Simulation summary

| compound | symmetry | functional | result |
|---|---|---|---|
| orthorhombic C10H7ClO | Pna2_1, orthorhombic | r2SCAN+rVV10 | avg. Bader charge (C) 0.05 e; avg. Bader charge (H) 0.15 e; avg. Bader charge (O) -1.22 e; avg. Bader charge (Cl) -0.27 e |
| FeNi12Sb3 | P4/mmm | r2SCAN | avg. Bader charge (Fe) 0.54 e; avg. Bader charge (Ni) -0.12 e; avg. Bader charge (Sb) 0.31 e |